{"compound": "Sc5RhPt4", "space_group": "P4/mmm, no. 123", "method": "r²SCAN", "mean Sc Bader volume [Å3]": 10.1, "mean Rh Bader volume [Å3]": 23.6, "mean Pt Bader volume [Å3]": 25.2}
{"compound": "NdNi2Al3", "space_group": "P6/mmm", "method": "r²SCAN", "λ_dip (reflectance) [nm]": 660, "reflectance at the local minimum of the reflection spectrum [%]": 44}
{"compound": "Pu(SeO3)2", "space_group": "P21/c, no. 14", "method": "r²SCAN", "hole effective mass along the b axis [m_e]": 6.2, "hole effective mass at 5° from the c* axis [m_e]": 7.6, "hole mass 5° off the a-axis [m_e]": 17}
{"compound": "K4V2O3(SO4)4", "space_group": "P-1, no. 2", "method": "r²SCAN", "E_hull [meV per atom]": 0.0, "crystal binding energy relative to isolated atoms [eV/atom]": 4.69, "density ρ [g/cm^3]": 2.60}
{"compound": "Y4Te7", "space_group": "P-42m, no. 111", "method": "r2SCAN+rVV10", "remark": "metallic, and in good metals electrons carry most of the heat", "bulk modulus divided by modulus of rigidity": 1.88, "longitudinal speed of sound [km s⁻¹]": 4.06, "speed of sound (transverse waves) [km s⁻¹]": 2.26, "average sound velocity [km s⁻¹]": 2.52, "θ_Debye [K]": 242, "κ_ph,min [W/(m·K)]": 0.50}
{"compound": "CaNb4O6", "space_group": "P4/mmm, no. 123", "method": "r²SCAN", "volume [A^3/atom]": 12.6}
{"compound": "CuMnGaO4", "space_group": "P4122, no. 91", "method": "r2SCAN+U", "first-neighbor distance r(Mn–O) [Å]": 1.93, "first-neighbor distance r(Ga–O) [Å]": 1.98, "first-neighbor distance r(Cu–O) [Å]": 2.00}
{"compound": "SrAgHg2F8", "space_group": "I-4m2, no. 119", "method": "HSE06", "calculated minimum vertical gap between the valence and conduction bands [eV]": 1.67}
{"compound": "Zr4GaSnN2", "space_group": "P-6m2, no. 187", "method": "r²SCAN", "Zr 4d partial density of states at the Fermi level per eV per Zr atom": 0.62, "Ga 4s partial density of states at the Fermi level per eV per Ga atom": 0.021, "Ga 4p partial density of states at the Fermi level per eV per Ga atom": 0.25, "Sn 5s partial density of states at the Fermi level per eV per Sn atom": 0.037, "Sn 5p partial density of states at the Fermi level per eV per Sn atom": 0.22, "N 2p partial density of states at the Fermi level per eV per N atom": 0.073}
{"compound": "YCoRuP2", "space_group": "I-4m2, no. 119", "method": "r²SCAN", "CIE L*": 75, "a* value": -3, "CIE b*": 4, "CIELAB chroma C*": 4}
{"compound": "K2LiU2S6", "space_group": "C2/m, no. 12", "method": "r2SCAN+rVV10", "mean K Bader volume [Å3]": 21.7, "mean Li Bader volume [Å3]": 4.2, "mean U Bader volume [Å3]": 18.9, "mean S Bader volume [Å3]": 34.2}
{"compound": "Zr5Ir3", "space_group": "P63/mcm", "method": "r²SCAN", "calculated E_g [eV]": 0.00}
{"compound": "Ca4PtAg3", "space_group": "Pm, no. 6", "method": "r²SCAN", "real part of the relative permittivity at 633 nm": -7.2, "ε_2 at 633 nm": 12}
{"compound": "Ca5Ru2N6", "space_group": "C2/c, no. 15", "method": "r²SCAN", "volume [A^3/atom]": 15.2}
{"compound": "K2PuZrTe4", "space_group": "P2/m, no. 10", "method": "HSE06", "calculated E_g [eV]": 0.00}
{"compound": "Pt3Sb", "space_group": "I4/mmm, no. 139", "method": "r²SCAN", "interband contribution to ε_2 at 0.5 eV": 14, "interband contribution to ε_2 at 0.75 eV": 18, "interband contribution to ε_2 at 1 eV": 24, "interband contribution to ε_2 at 1.25 eV": 31, "interband contribution to ε_2 at 1.5 eV": 38, "interband contribution to ε_2 at 2 eV": 45}
{"compound": "La2CoGaC", "space_group": "P4/mmm", "method": "r²SCAN", "real part of the relative permittivity at 633 nm": -7.2, "ε_2 at 633 nm": 16}
{"compound": "MgTi2Pt2CuZn2", "space_group": "P-4m2, no. 115", "method": "r²SCAN", "mean Mg Bader volume [Å3]": 5.5, "mean Ti Bader volume [Å3]": 10.4, "mean Pt Bader volume [Å3]": 25.3, "mean Cu Bader volume [Å3]": 13.5, "mean Zn Bader volume [Å3]": 13.6}
{"compound": "MoSe4Br", "space_group": "P-1, no. 2", "method": "r2SCAN+rVV10 shifted to the HSE06 gap", "calculated offset of the absorption onset above the band gap [eV]": 0.30, "direct absorption edge (α = 10 μm⁻¹) [eV]": 2.38, "direct absorption coefficient at 589 nm [per μm]": 1.1, "theoretical maximum power conversion efficiency of a 0.5 μm thick solar cell from direct absorption [%]": 18.2}
{"compound": "Ca3Ga4Ge2", "space_group": "P-62m, no. 189", "method": "r²SCAN", "ħω_p [eV]": 4.12, "rms electron group velocity at E_F [×10⁵ m/s]": 6.28, "ρ_0 × λ [×10⁻¹⁶ Ω m²]": 19.6, "minimum plasma energy ħω_p [eV]": 3.72, "ω_p,max [eV]": 4.82, "resistivity–mean free path product along the best axis [×10⁻¹⁶ Ω m²]": 14.4}
{"compound": "Y4CSe3", "space_group": "Cmmm, no. 65", "method": "r²SCAN", "density of states at the Fermi energy [per eV per atom]": 0.29}
{"compound": "BaGeB2S6", "space_group": "P1, no. 1", "method": "r²SCAN", "m*_h (20° off [111]) [m_e]": 1.2, "m*_h (17° off [1−11]) [m_e]": 3.6, "m*_h (21° off [10−1]) [m_e]": 6.2}
{"compound": "NaAgBrCl", "space_group": "P-6m2, no. 187", "method": "HSE06", "calculated E_g [eV]": 3.08}
{"compound": "CsMnSbCl6", "space_group": "P312, no. 149", "method": "r2SCAN+U+rVV10", "in-plane (ab) electron effective mass [m_e]": 1.7, "effective electron mass in the c direction [m_e]": 2.5}
{"compound": "SrMg2Zn2Sn2", "space_group": "R-3m", "method": "r²SCAN", "3d-projected electron count per Zn site in the occupied bands": 10, "E_F-referenced center of mass of the occupied Zn 3d partial DOS [eV]": -7.93, "5s-projected electron count per Sn site in the occupied bands": 1.7, "E_F-referenced center of mass of the occupied Sn 5s partial DOS [eV]": -7.68, "5p-projected electron count per Sn site in the occupied bands": 4.1, "E_F-referenced center of mass of the occupied Sn 5p partial DOS [eV]": -2.62}
{"compound": "C10H10Cl2HgN6O2", "space_group": "P-1, no. 2", "method": "r2SCAN+rVV10", "m_h* (4° from a*) [m_e]": 0.87, "hole mass m_h at 6° off the b-axis [m_e]": 17}
{"compound": "K3Mg20In14", "space_group": "Pm-3m, no. 221", "method": "r²SCAN", "CIE L*": 87, "a* value": -2, "CIE b*": -2, "CIELAB chroma C*": 3}
{"compound": "La3MnFe8", "space_group": "R3m, no. 160", "method": "r²SCAN", "density of states at the Fermi energy [per eV per atom]": 0.69}
{"compound": "Zr2PbC MAX phase", "method": "r²SCAN", "mean Zr Bader volume [Å3]": 14.5, "mean Pb Bader volume [Å3]": 30.4, "mean C Bader volume [Å3]": 15.3}
{"compound": "KSnBr3", "space_group": "Cmcm, no. 63", "method": "r2SCAN+rVV10", "electron band mass [m_e]": 0.53}
{"compound": "Cs4Rb2BiSb", "space_group": "P-6m2", "method": "r2SCAN shifted to the HSE06 gap+SOC", "calculated offset of the absorption onset above the band gap [eV]": 0.33, "direct absorption edge (α = 10 μm⁻¹) [eV]": 1.36, "direct absorption coefficient at 589 nm [per μm]": 21, "theoretical maximum power conversion efficiency of a 0.5 μm thick solar cell from direct absorption [%]": 4.9}
{"compound": "LaMg2Sn", "space_group": "P4/mmm, no. 123", "method": "r²SCAN", "interband contribution to ε_2 at 3 eV": 10, "interband contribution to ε_2 at 5 eV": 8.2}